DFT results

## molybdenum triboride in R-3m, #166
DFT-r2SCAN results
computed bandgap: 0.00 eV

## Cs2In6Ge3Te14 in P-3m1, #164
DFT-r2SCAN results
compression modulus: 16 GPa

## MgHg4S5 in I-4m2, #119, carriers: holes, per-atom: 0.05
DFT-PBEsol results
superconducting critical temperature Tc at a hole concentration of 0.05 per atom: 0.0 K
superconducting critical temperature Tc at a hole doping of 0.05 per atom (anisotropic theory): 0.0 K
e-ph coupling parameter with 0.05 electrons removed per atom: 0.13
Allen–Dynes logarithmic average frequency (0.05 holes/atom): 7.4 meV

## Cu2CdGeTe3Se in Cm, #8
Boltzmann equation in r2SCAN+rVV10 results
proportion of κ_lat due to interband phonon tunnelling at 300 K (r2SCAN with vdW interactions): 2.00 %
highest-to-lowest directional ratio of lattice thermal conductivity κl at 300 K obtained by solving the BTE with r2SCAN force constants: 1.22
lowest directional κL at 300 K (r2SCAN, phonon BTE): 3.71 W/m·K
average frequency-normalised phonon broadening at 300 K from r2SCAN including dispersion interactions: 2.2 %
directionally averaged lattice thermal conductivity κL at 300 K from the r2SCAN phonon BTE: 4.16 W/m·K

## Y3GaTe2 in C2/m
DFT-r2SCAN results
ΔHf: -1.33 eV/atom

## Ni2AlSi3 in P-4m2, #115
DFT-r2SCAN results
compression modulus: 166 GPa

## olivine-type Mg2SiS4 in Pnma, #62
DFT-r2SCAN results
volumetric mass density: 2.43 g/cm3
E_hull (compound itself excluded from the hull): -44 meV/atom
cohesive energy of the solid: 4.17 eV/atom

## Ca4RuO6 in R-3c, #167
DFT-HSE06 results
computed bandgap: 1.92 eV

## Cu2ZnGeTeSe3 in Cm, #8
DFT-r2SCAN results
computed bandgap: 0.00 eV

## Mg2Mo3O8 in P63mc
AMSET without the carriers' screening of phonons (r2SCAN's bands fitted to HSE06's, with spin-orbit coupling) results
AMSET-calculated electron mobility μe at 900 K: 0.0 cm²/(V s)
AMSET power factor at 900 K and optimal electron doping: 1.3 μW/(cm K²)
AMSET thermopower at n = 10¹⁹ cm⁻³ and T = 900 K: -635 μV K⁻¹
maximum n-type thermoelectric figure of merit at 900 K for an assumed κL: 0.12
AMSET electron mobility along the second-best axis at 900 K: 0.0 cm²/(V s)
polar optical phonon scattering rate of electrons in the pure crystal at 900 K: 434.9 per ps

## AgMg2InSe4 in Cm, #8
strained cells' levels (r2SCAN, without spin-orbit coupling) results
conduction-band deformation potential: 2.8 eV

## cadmium silicon phosphide chalcopyrite
r2SCAN+rVV10 results
lattice thermal conductivity κa at 300 K from r2SCAN BTE calculations: 13.15 W/m·K
lattice contribution to the thermal conductivity along b at 300 K (Boltzmann transport, r2SCAN meta-GGA): 13.15 W/m·K
c-axis lattice thermal conductivity at 300 K from the Boltzmann transport equation with r2SCAN: 12.14 W/m·K
phonon mean-free-path at a normalised accumulated thermal conductivity of 0.5 at 300 K (Peierls–Boltzmann equation, r²SCAN): 376.8 nm
isotope-pure κph at T = 300 K, averaged over directions (BTE, r2SCAN): 13.19 W/m·K
fractional four-phonon contribution to the inverse lifetime of heat-carrying phonons at 300 K from Boltzmann transport theory at the r2SCAN level: 11.1 %
experimental value: thermal conductivity 13.6 W/(m K) (chalcopyrite, single crystal)

## Ag2HgGeSeS3 in Pmn2_1, #31
r2SCAN+rVV10 results
total magnetic moment per atom: 0.00 μB per atom

## TaCo2Al5 in I4/mmm, #139
DFT-r2SCAN results
ΔHf: -0.43 eV/atom

## Li2Au6Ga in P42/mnm
DFT-r2SCAN results
ΔHf: -0.36 eV/atom

## Fe6CoGe in R-3m
Meep, on r2SCAN results
ER of the wire-grid polarizer (WGP) at 248 nm: 21.6 dB
pass-axis transmittance of the wire grid at 248 nm: 45 %

## CsAgTe3 in C2/c, (11-1) surface
r2SCAN+rVV10 results
surface energy: 0.29 J m⁻²

## NaEu2S3 in Immm, #71
DFT-r2SCAN results
ΔHf: -2.12 eV/atom

## Ti4GeN2 in Cmcm, #63
DFT-r2SCAN results
modulus of elasticity in shear: 115 GPa
modulus of elasticity in tension: 289 GPa

## Sb16Te3 in R-3m, #166
r2SCAN+rVV10 results
modulus of elasticity in shear: 25 GPa
modulus of elasticity in tension: 63 GPa

## Ca2Sn3O8 in C2/m, #12
r2SCANh results
ΔHf: -2.33 eV/atom

## distrontium iridium tetroxide in I4/mmm, #139
DFT-r2SCAN results
ΔHf: -2.17 eV/atom

## Sn2Sb2Se5 in Pnma
DFT-r2SCAN results
compression modulus: 21 GPa

## BaCu2O2 in I4_1/amd, #141
DD-r2SCANH with spin-orbit coupling results
computed bandgap: 2.93 eV

## double perovskite strontium nickel molybdate in I4/m, #87
HSE06, on the structure from r2SCAN+U, of the electrons alone, at long wavelengths results
index of refraction calculated with HSE06: 2.174
HSE06 birefringence: 0.003

## Ca2CuZn2P3 in P6_3/mmc, #194
r2SCAN+rVV10 results
modulus of elasticity in shear: 54 GPa
modulus of elasticity in tension: 132 GPa

## MgFeGe in P4/nmm, #129, (001) slab
r2SCAN+rVV10 results
surface energy: 1.03 J m⁻²

## β-RuP4 in P-1, temperature: 300, mass of: Ru, mass: 31.0
Boltzmann equation in the hybrid HSE06, with Ru's mass set to 31 results
average lattice thermal conductivity at 300 K from the Boltzmann transport equation (HSE06, mass of one element changed): 45.94 W/m·K
phonon thermal conductivity κph in the best heat-conducting direction at 300 K from HSE06 Boltzmann transport, with the mass of one atomic species altered: 48.82 W/m·K
lattice thermal conductivity along the least conductive direction at 300 K (BTE, HSE06, atomic mass of one element changed): 43.26 W/m·K
κL,max/κL,min at 300 K (HSE06 phonon BTE, mass of one element altered): 1.13
HSE06-BTE mean phonon thermal conductivity κph at 300 K with no isotope disorder and the mass of one element substituted: 46.36 W/m·K
average phonon linewidth-to-frequency ratio at 300 K from the HSE06 Boltzmann transport equation with the mass of one element altered: 0.22 %

## TiSn4O10 in P-1
DFT-HSE06 results
computed bandgap: 3.78 eV

## Dy3Pd2Ge3 in Cmcm, #63
Meep, on r2SCAN results
ER of the wire-grid polarizer (WGP) at 365 nm: 25.5 dB
pass-axis transmittance of the wire grid at 365 nm: 65 %

## Bi2NiO6 in P42/mnm
Boltzmann equation in the hybrid HSE06 results
remark: without scattering by spins
max/min LTC anisotropy at 300 K (DFT-HSE06 + BTE): 1.14
phonon thermal conductivity κph in the direction where it is lowest, from the Boltzmann equation with HSE06 at 300 K: 12.12 W/m·K
HSE06-BTE ⟨κl⟩ at 300 K: 12.68 W/m·K

## Sc2RhIn in Fm-3m, #225, spin-orbit: if heavy
anisotropic Eliashberg theory in r2SCAN results
anisotropic Eliashberg Tc (r2SCAN, with any spin-orbit correction): 2.8 K